First-principles data

Br3Cd3Cl5Cs3S (Cm), long dopant–dopant distance; r2SCAN; shortest S···S pair distance d_min 5.299 Å
B6Nb7S (P-1), long dopant–dopant distance; r2SCAN; shortest S···S pair distance d_min 3.897 Å
Ca4Ir4O13S (P1), intermediate defect pair; r2SCAN; shortest S···S pair distance d_min 2.093 Å
Ca3I16Mn6S2 (P1), long dopant–dopant distance; r2SCAN+rVV10; shortest S···S pair distance d_min 4.724 Å
Br13Cs6Li9S2 (P1), intermediate defect pair; HSE06; shortest S···S pair distance d_min 2.129 Å